Compound  Symmetry  System  Theory  Remark  Result
rutile SnO2  P42/mnm, #136  Hf on the Sn site (Hf_Sn), charge state 0, 1×10²⁰ defects per cm³  r2SCAN + T-matrix and Boltzmann transport  this method missed its lab check  avg. phonon-defect scattering rate (ΔM only, f = 1.5 THz) 0.26 ns⁻¹; avg. phonon-defect scattering rate (ΔM only, f = 2 THz) 1.1 ns⁻¹; avg. phonon-defect scattering rate (ΔM only, f = 3 THz) 16 ns⁻¹; avg. phonon-defect scattering rate (ΔM only, f = 4 THz) 16 ns⁻¹; avg. phonon-defect scattering rate (ΔM only, f = 6 THz) 13 ns⁻¹; avg. phonon-defect scattering rate (ΔM only, f = 8 THz) 10 ns⁻¹
α-Al2O3  -  Sr on the Al site (Sr_Al), charge state -1, off-center Sr, free-carrier scattering neglected, defect concentration 1×10²⁰ cm⁻³  r2SCAN + T-matrix and Boltzmann transport  this method missed its lab check on dopants that give free carriers  avg. phonon-defect scattering rate (ΔM only, f = 2 THz) 0.44 ns⁻¹; avg. phonon-defect scattering rate (ΔM only, f = 3 THz) 3.2 ns⁻¹; avg. phonon-defect scattering rate (ΔM only, f = 4 THz) 19 ns⁻¹; avg. phonon-defect scattering rate (ΔM only, f = 6 THz) 210 ns⁻¹; avg. phonon-defect scattering rate (ΔM only, f = 8 THz) 86 ns⁻¹; avg. phonon-defect scattering rate (ΔM only, f = 12 THz) 41 ns⁻¹
AlAs  -  In on the Al site (In_Al), charge state 0, 1×10²⁰ defects per cm³  PBEsol (partly with r2SCAN force constants) + T-matrix and Boltzmann transport  the same calculation in r2SCAN missed its lab check  avg. phonon-defect scattering rate (ΔM only, f = 0.5 THz) 0.029 ns⁻¹; avg. phonon-defect scattering rate (ΔM only, f = 1 THz) 0.68 ns⁻¹; avg. phonon-defect scattering rate (ΔM only, f = 1.5 THz) 8.0 ns⁻¹; avg. phonon-defect scattering rate (ΔM only, f = 2 THz) 73 ns⁻¹; avg. phonon-defect scattering rate (ΔM only, f = 3 THz) 27 ns⁻¹; avg. phonon-defect scattering rate (ΔM only, f = 4 THz) 23 ns⁻¹
ZnInGaO4  R3m, #160  Si on the In site (Si_In), ordered cell, defect charge +1, defect density 1e20 cm⁻³, scattering by free carriers not included  HSE06 (partly with r2SCAN force constants) + T-matrix and Boltzmann transport  the same calculation in r2SCAN missed its lab check on dopants that give free carriers; the real, disordered material conducts heat much less well  avg. phonon-defect scattering rate (ΔM only, f = 0.5 THz) 0.0080 ns⁻¹; avg. phonon-defect scattering rate (ΔM only, f = 1 THz) 0.12 ns⁻¹; avg. phonon-defect scattering rate (ΔM only, f = 1.5 THz) 0.59 ns⁻¹; avg. phonon-defect scattering rate (ΔM only, f = 2 THz) 1.4 ns⁻¹; avg. phonon-defect scattering rate (ΔM only, f = 3 THz) 11 ns⁻¹; avg. phonon-defect scattering rate (ΔM only, f = 4 THz) 26 ns⁻¹
α-Ga2O3  R-3c, #167  Zr on the Ga site (Zr_Ga), +1 charge state, 1 × 10²⁰ defects per cm³, excluding phonon scattering by free carriers  HSE06 (partly with r2SCAN force constants) + T-matrix and Boltzmann transport  the same calculation in r2SCAN missed its lab check on dopants that give free carriers  avg. phonon-defect scattering rate (ΔM only, f = 1.5 THz) 0.026 ns⁻¹; avg. phonon-defect scattering rate (ΔM only, f = 2 THz) 0.10 ns⁻¹; avg. phonon-defect scattering rate (ΔM only, f = 3 THz) 0.95 ns⁻¹; avg. phonon-defect scattering rate (ΔM only, f = 4 THz) 6.6 ns⁻¹; avg. phonon-defect scattering rate (ΔM only, f = 6 THz) 6.8 ns⁻¹; avg. phonon-defect scattering rate (ΔM only, f = 8 THz) 7.7 ns⁻¹
wurtzite AlN  P63mc  O on N's site, charge -1, O relaxed off the site, no free-carrier scattering, 1e20 defects/cm³  r2SCAN + T-matrix and Boltzmann transport  this method missed its lab check on dopants that give free carriers  avg. phonon-defect scattering rate (ΔM only, f = 2 THz) 0.00060 ns⁻¹; avg. phonon-defect scattering rate (ΔM only, f = 3 THz) 0.0031 ns⁻¹; avg. phonon-defect scattering rate (ΔM only, f = 4 THz) 0.0098 ns⁻¹; avg. phonon-defect scattering rate (ΔM only, f = 6 THz) 0.057 ns⁻¹; avg. phonon-defect scattering rate (ΔM only, f = 8 THz) 0.28 ns⁻¹; avg. phonon-defect scattering rate (ΔM only, f = 12 THz) 0.17 ns⁻¹
Ge  -  Cu on a lattice site (Cu_Ge), -3 charge state, 1 × 10²⁰ defects per cm³, excluding phonon scattering by free carriers  HSE06 (partly with r2SCAN force constants) + T-matrix and Boltzmann transport  the same calculation in r2SCAN missed its lab check on dopants that give free carriers; from a small supercell, whose images affect the defect strongly  avg. phonon-defect scattering rate (ΔM only, f = 0.5 THz) 0.00016 ns⁻¹; avg. phonon-defect scattering rate (ΔM only, f = 1 THz) 0.0029 ns⁻¹; avg. phonon-defect scattering rate (ΔM only, f = 1.5 THz) 0.019 ns⁻¹; avg. phonon-defect scattering rate (ΔM only, f = 2 THz) 0.15 ns⁻¹; avg. phonon-defect scattering rate (ΔM only, f = 3 THz) 0.60 ns⁻¹; avg. phonon-defect scattering rate (ΔM only, f = 4 THz) 0.39 ns⁻¹
MgO  -  N on the O site (N_O), charge 0, 1 unpaired e⁻, defect conc. 1E20/cm³  r2SCAN + T-matrix and Boltzmann transport  this method missed its lab check; leaves out scattering by the defect's spin or reorientation; the change in the bonds probably reaches beyond the atoms calculated  avg. phonon-defect scattering rate (ΔM only, f = 2 THz) 0.00055 ns⁻¹; avg. phonon-defect scattering rate (ΔM only, f = 3 THz) 0.0026 ns⁻¹; avg. phonon-defect scattering rate (ΔM only, f = 4 THz) 0.0078 ns⁻¹; avg. phonon-defect scattering rate (ΔM only, f = 6 THz) 0.033 ns⁻¹; avg. phonon-defect scattering rate (ΔM only, f = 8 THz) 0.050 ns⁻¹; avg. phonon-defect scattering rate (ΔM only, f = 12 THz) 3.4 ns⁻¹